DFT results

1. trigonal Si5 Sn3 (P3m1), Al replacing Sn (next to 3 Si and 1 Sn), 8.33% Al: LAK DOS within ~0.4 eV of EF 0.111 states/eV per atom
2. orthorhombic Cu1 Mn1 Rh1 Se4 (Imma), As replacing Se (next to 1 Cu, 2 Mn and 1 Rh), 1 in 16: PBEsol (remark: not the ground state) DOS within ~0.4 eV of EF 0.458 states/eV per atom, spin polarization near EF -7.57 %, total spin moment per cell 10.96 Bohr magnetons, highest spin moment of any atom 2.783 Bohr magnetons
3. rhombohedral B23 C1 Mg12 (R32), far pair: vdW-DF2 DOS within ~0.4 eV of EF 0.212 states/eV per atom
4. hexagonal Sc5 Sn3 (P6_3/mcm): mBEEF DOS within ~0.4 eV of EF 0.679 states/eV per atom
5. rhombohedral Pd1 Ru1 Si4 (R-3m): HSE06 DOS within ~0.4 eV of EF 0.316 states/eV per atom
6. tetragonal Ge1 Nb1 Ti1 (P4/nmm), Mg replacing Ti, 1 in 8: HSE12 DOS within ~0.4 eV of EF 0.442 states/eV per atom
7. tetragonal Mg1 Pt4 Sc5 (P4/mmm): vdW-DF2 DOS within ~0.4 eV of EF 0.812 states/eV per atom
8. HfRe3S4Te4 (R3m), neutral Hf interstitial, 24-atom cell: optB88-vdW DOS within ~0.4 eV of EF 0.408 states/eV per atom
9. triclinic C4 Mo1 Ta1 Zr2 (P1), neutral interstitial H atom, 32-atom cell: r²SCAN+SOC DOS within ~0.4 eV of EF 0.291 states/eV per atom
10. La3Y3PSb5 (P1): r2SCAN DOS within ~0.4 eV of EF 0.129 states/eV per atom, mixing energy relative to La6PSb5 and Y6PSb5 in the C2/m structure 13.91 meV atom⁻¹
11. rhombohedral Ir1 O3 (R-3c), neutral O interstitial, 32-atom cell: r2SCAN DOS within ~0.4 eV of EF 0.528 states/eV per atom
12. tetragonal B2 Ni1 Ru2 (P4/mbm), neutral Ru vacancy, 40-atom cell: r²SCAN+SOC DOS within ~0.4 eV of EF 0.603 states/eV per atom
13. orthorhombic Ga3 Sr2 (Cmcm): r²SCAN+SOC DOS within ~0.4 eV of EF 0.530 states/eV per atom
14. AlB2-type TaB2: AM05 DOS within ~0.4 eV of EF 0.312 states/eV per atom
15. Ti3TaMo8 (Immm): r2SCAN DOS within ~0.4 eV of EF 0.736 states/eV per atom
16. tetragonal Hf1 Ni1 P2 (P4/nmm), neutral interstitial C atom, 32-atom cell: PBEsol (remark: doubtful: the average over energy may be far from the value at the Fermi level itself, and can even change the other way) DOS within ~0.4 eV of EF 0.403 states/eV per atom
17. trigonal Ge2 Rh3 (P-3m1): N12 (remark: doubtful) DOS within ~0.4 eV of EF 0.327 states/eV per atom
18. hexagonal Co3 Cr1 (P6_3/mmc), neutral Co antisite on the Cr site, 24-atom cell: r2SCAN (remark: doubtful) DOS within ~0.4 eV of EF 0.781 states/eV per atom, spin polarization near EF -60.23 %, total spin moment per cell 13.13 Bohr magnetons, highest spin moment of any atom 3.015 Bohr magnetons
19. cubic Ga1 O1 Sr3 (Pm-3m): HSE06 DOS within ~0.4 eV of EF 0.590 states/eV per atom, isotropic shear modulus μ (Hill approximation) 12.89 GPa, VRH Young's modulus 35.08 GPa, stiffness matrix element C11 44.33 GPa, stiffness matrix element C12 40.84 GPa, stiffness matrix element C44 35.04 GPa
20. monoclinic Al8 Cu1 Pt3 (C2/m), Au replacing Pt (site 2 of 2), 1 in 9: TM DOS within ~0.4 eV of EF 0.366 states/eV per atom
21. Mg4Pd3In (P4/mmm), Al substituting for Mg, 1 in 16: TM DOS within ~0.4 eV of EF 0.343 states/eV per atom
22. cubic Au1 Cu4 Zr1 (F-43m), neutral Cu antisite on the Zr site, 24-atom cell: LDA DOS within ~0.4 eV of EF 0.457 states/eV per atom
23. orthorhombic Co5 Mo1 Ti6 (Immm), Nb replacing Ti (8-fold site), 1 in 12: r2SCAN DOS within ~0.4 eV of EF 0.597 states/eV per atom, spin polarization near EF 56.89 %, total spin moment per cell 7.009 Bohr magnetons, highest spin moment of any atom 1.282 Bohr magnetons
24. tetragonal Cu2 Ge2 Np1 (I4/mmm), Mn replacing Cu, 1 in 10: PBEsol DOS within ~0.4 eV of EF 1.546 states/eV per atom, spin polarization near EF 70.82 %, total spin moment per cell 21.78 Bohr magnetons, highest spin moment of any atom 3.598 Bohr magnetons
25. hexagonal N1 Ti2 Zn1 (P6_3/mmc): r²SCAN+D3(BJ)-ATM DOS within ~0.4 eV of EF 0.487 states/eV per atom
26. monoclinic Mo1 Se8 Ta1 W2 (Cm), neutral W vacancy (site 1 of 2), 24-atom cell: N12 (remark: doubtful: the average over energy may be far from the value at the Fermi level itself, and can even change the other way) DOS within ~0.4 eV of EF 0.428 states/eV per atom
27. monoclinic C6 Ta1 V5 (C2/m), neutral C vacancy (site 2 of 2), 36-atom cell: PBEsol DOS within ~0.4 eV of EF 0.538 states/eV per atom
28. rhombohedral Au1 Bi2 Pt1 (R-3m): TPSS DOS within ~0.4 eV of EF 0.419 states/eV per atom
29. rhombohedral Fe3 Sc1 (R-3m), neutral Sc vacancy (16-fold site), 36-atom cell: r2SCAN DOS within ~0.4 eV of EF 0.787 states/eV per atom, spin polarization near EF -58.23 %, total spin moment per cell 59.46 Bohr magnetons, highest spin moment of any atom 2.712 Bohr magnetons
30. tetragonal Nb1 O4 Ru1 (P-42_1m), Se replacing O (next to 1 Nb and 2 Ru), 1 in 16: MS1 DOS within ~0.4 eV of EF 0.309 states/eV per atom
31. ZrTi3N2 (Amm2), neutral Ti vacancy (site 2 of 2), 24-atom cell: r²SCAN+D3(BJ)-ATM+SOC DOS within ~0.4 eV of EF 0.560 states/eV per atom
32. tetragonal perovskite SrRuO3 (I4/mcm), Al replacing Ru, 25% Al: PBEsol DOS within ~0.4 eV of EF 0.441 states/eV per atom, spin polarization near EF -3.66 %, total spin moment per cell 4.878 Bohr magnetons, highest spin moment of any atom 1.397 Bohr magnetons